Calculated properties

scalar-relativistic r2SCAN predicts that an isolated neutral Zr–Ba atom pair (unrestricted formalism, lowest electronic state obtained) (remark: spin-contaminated, so the true ground state's may differ) has a difference between the numbers of majority- and minority-spin electrons at 0.7 Å of 2.

scalar-relativistic ωB97M-V predicts that an isolated neutral Si–Ru atom pair (unrestricted formalism, lowest electronic state obtained) (remark: unlike r2SCAN's) has a difference between the numbers of majority- and minority-spin electrons at 0.5 Å of 0.00 and a difference between the numbers of majority- and minority-spin electrons at 1.5 Å of 0.00.

scalar-relativistic LDA gives a system of two uncharged Al atoms in free space (unrestricted formalism, lowest electronic state obtained) (remark: unlike r2SCAN's) a difference between the numbers of majority- and minority-spin electrons at 0.15 Å of 0.00.

scalar-relativistic PBE0 predicts that an isolated neutral V–Ge atom pair (unrestricted formalism, lowest electronic state obtained) (remark: unlike r2SCAN's) has a difference between the numbers of majority- and minority-spin electrons at 2.2 Å of 5.

scalar-relativistic ωB97M-V gives an isolated neutral Se–Hg atom pair (unrestricted formalism, lowest electronic state obtained) (remark: unlike r2SCAN's) a difference between the numbers of majority- and minority-spin electrons at 0.35 Å of 2, a difference between the numbers of majority- and minority-spin electrons at 0.45 Å of 0.00 and a difference between the numbers of majority- and minority-spin electrons at 2.4 Å of 0.00.

scalar-relativistic r2SCAN gives an isolated neutral Al–Cu atom pair (unrestricted formalism, lowest electronic state obtained) a difference between the numbers of majority- and minority-spin electrons at 2 Å of 0.00.

scalar-relativistic CCSD(T) predicts that an isolated neutral Ne–Ni atom pair (unrestricted formalism, lowest electronic state obtained) (remark: unlike r2SCAN's) has a difference between the numbers of majority- and minority-spin electrons at 1.6 Å of 0.00.

scalar-relativistic r2SCAN predicts that an isolated pair of neutral Cd and La atoms (lowest electronic state found, spin-unrestricted) has a difference between the numbers of majority- and minority-spin electrons at 1.6 Å of 3, a difference between the numbers of majority- and minority-spin electrons at 1.8 Å of 3, a difference between the numbers of majority- and minority-spin electrons at 2 Å of 3, a difference between the numbers of majority- and minority-spin electrons at 2.2 Å of 3, a difference between the numbers of majority- and minority-spin electrons at 2.4 Å of 3 and a difference between the numbers of majority- and minority-spin electrons at 2.6 Å of 3.

scalar-relativistic MP2 gives an isolated neutral As–Mo atom pair (unrestricted formalism, lowest electronic state obtained) (remark: unlike r2SCAN's) a difference between the numbers of majority- and minority-spin electrons at 1.3 Å of 1.

scalar-relativistic CCSD(T) predicts that an isolated neutral Tc–La atom pair (unrestricted formalism, lowest electronic state obtained) (remark: unlike r2SCAN's) has a difference between the numbers of majority- and minority-spin electrons at 0.7 Å of 2.

scalar-relativistic r2SCAN gives an isolated neutral Ni–Sr atom pair (unrestricted formalism, lowest electronic state obtained) a difference between the numbers of majority- and minority-spin electrons at 0.6 Å of 2, a difference between the numbers of majority- and minority-spin electrons at 0.7 Å of 0.00, a difference between the numbers of majority- and minority-spin electrons at 0.8 Å of 0.00, a difference between the numbers of majority- and minority-spin electrons at 0.9 Å of 0.00, a difference between the numbers of majority- and minority-spin electrons at 1 Å of 0.00 and a difference between the numbers of majority- and minority-spin electrons at 1.1 Å of 0.00.

scalar-relativistic MP2 gives an isolated neutral Be–Ca atom pair (unrestricted formalism, lowest electronic state obtained) (remark: unlike r2SCAN's) a difference between the numbers of majority- and minority-spin electrons at 0.125 Å of 2, a difference between the numbers of majority- and minority-spin electrons at 0.3 Å of 0.00 and a difference between the numbers of majority- and minority-spin electrons at 2.4 Å of 0.00.

scalar-relativistic r2SCAN predicts that an isolated neutral Ca–Pb atom pair (unrestricted formalism, lowest electronic state obtained) has a difference between the numbers of majority- and minority-spin electrons at 0.7 Å of 4, a difference between the numbers of majority- and minority-spin electrons at 0.8 Å of 4, a difference between the numbers of majority- and minority-spin electrons at 0.9 Å of 2, a difference between the numbers of majority- and minority-spin electrons at 1 Å of 2, a difference between the numbers of majority- and minority-spin electrons at 1.1 Å of 0.00 and a difference between the numbers of majority- and minority-spin electrons at 1.2 Å of 0.00.

scalar-relativistic LDA gives an isolated neutral Br–Os atom pair (unrestricted formalism, lowest electronic state obtained) (remark: unlike r2SCAN's) a difference between the numbers of majority- and minority-spin electrons at 1.5 Å of 1.

scalar-relativistic r2SCAN predicts that an isolated neutral He–Ta atom pair (unrestricted formalism, lowest electronic state obtained) has a difference between the numbers of majority- and minority-spin electrons at 1.4 Å of 3, a difference between the numbers of majority- and minority-spin electrons at 1.5 Å of 3, a difference between the numbers of majority- and minority-spin electrons at 1.6 Å of 5, a difference between the numbers of majority- and minority-spin electrons at 1.8 Å of 5, a difference between the numbers of majority- and minority-spin electrons at 2 Å of 3 and a difference between the numbers of majority- and minority-spin electrons at 2.2 Å of 3.

scalar-relativistic PBE0 predicts that an isolated neutral Al–Ag atom pair (unrestricted formalism, lowest electronic state obtained) (remark: unlike r2SCAN's) has a difference between the numbers of majority- and minority-spin electrons at 1.4 Å of 0.00.

scalar-relativistic r2SCAN predicts that an isolated neutral Na–Co atom pair (unrestricted formalism, lowest electronic state obtained) has a difference between the numbers of majority- and minority-spin electrons at 0.15 Å of 0.00, a difference between the numbers of majority- and minority-spin electrons at 0.2 Å of 0.00, a difference between the numbers of majority- and minority-spin electrons at 0.25 Å of 0.00, a difference between the numbers of majority- and minority-spin electrons at 0.35 Å of 0.00, a difference between the numbers of majority- and minority-spin electrons at 0.4 Å of 0.00 and a difference between the numbers of majority- and minority-spin electrons at 0.45 Å of 0.00.

scalar-relativistic r2SCAN predicts that an isolated neutral S–Zr atom pair (unrestricted formalism, lowest electronic state obtained) has a difference between the numbers of majority- and minority-spin electrons at 1.3 Å of 4, a difference between the numbers of majority- and minority-spin electrons at 1.4 Å of 2, a difference between the numbers of majority- and minority-spin electrons at 1.5 Å of 2, a difference between the numbers of majority- and minority-spin electrons at 1.6 Å of 2, a difference between the numbers of majority- and minority-spin electrons at 1.8 Å of 2 and a difference between the numbers of majority- and minority-spin electrons at 2 Å of 2.

scalar-relativistic r2SCAN gives an isolated neutral Ba–Os atom pair (unrestricted formalism, lowest electronic state obtained) a difference between the numbers of majority- and minority-spin electrons at 1.6 Å of 0.00, a difference between the numbers of majority- and minority-spin electrons at 1.8 Å of 0.00, a difference between the numbers of majority- and minority-spin electrons at 2 Å of 2 and a difference between the numbers of majority- and minority-spin electrons at 2.2 Å of 2.

scalar-relativistic MP2 gives an isolated neutral C–Ba atom pair (unrestricted formalism, lowest electronic state obtained) (remark: unlike r2SCAN's) a difference between the numbers of majority- and minority-spin electrons at 0.15 Å of 0.00, a difference between the numbers of majority- and minority-spin electrons at 0.2 Å of 0.00 and a difference between the numbers of majority- and minority-spin electrons at 0.25 Å of 0.00.

scalar-relativistic ωB97M-V gives an isolated pair of neutral Mo and Os atoms (lowest electronic state found, spin-unrestricted) (remark: unlike r2SCAN's) a difference between the numbers of majority- and minority-spin electrons at 0.6 Å of 2 and a difference between the numbers of majority- and minority-spin electrons at 1.2 Å of 2.

scalar-relativistic PBE0 gives an isolated pair of neutral Ta and Pt atoms (lowest electronic state found, spin-unrestricted) (remark: unlike r2SCAN's) a difference between the numbers of majority- and minority-spin electrons at 1.5 Å of 3, a difference between the numbers of majority- and minority-spin electrons at 1.6 Å of 3, a difference between the numbers of majority- and minority-spin electrons at 1.8 Å of 3 and a difference between the numbers of majority- and minority-spin electrons at 2 Å of 3.

scalar-relativistic r2SCAN gives an isolated neutral Zn–Xe atom pair (unrestricted formalism, lowest electronic state obtained) a difference between the numbers of majority- and minority-spin electrons at 1.4 Å of 0.00, a difference between the numbers of majority- and minority-spin electrons at 1.5 Å of 0.00, a difference between the numbers of majority- and minority-spin electrons at 1.6 Å of 0.00, a difference between the numbers of majority- and minority-spin electrons at 1.8 Å of 0.00, a difference between the numbers of majority- and minority-spin electrons at 2 Å of 0.00 and a difference between the numbers of majority- and minority-spin electrons at 2.2 Å of 0.00.

scalar-relativistic r2SCAN predicts that an isolated neutral Ru–Pt atom pair (unrestricted formalism, lowest electronic state obtained) has a difference between the numbers of majority- and minority-spin electrons at 1.8 Å of 4, a difference between the numbers of majority- and minority-spin electrons at 2 Å of 4 and a difference between the numbers of majority- and minority-spin electrons at 2.2 Å of 4.